Simulation summary

According to r2SCAN+rVV10, La-doped polar orthorhombic ZrO2 (Pca2₁) with La on 6.25% of cation sites and charge-compensating vacancies on 1.56% of O sites ((001) film at -1% biaxial strain, one quasi-random Zr30La2O63 cell, uniform polarization reversal through the tetragonal structure) (remark: not checked against measurements; the reversed state isn't stable) has an energy barrier to the tetragonal phase of 28.9 meV per formula unit.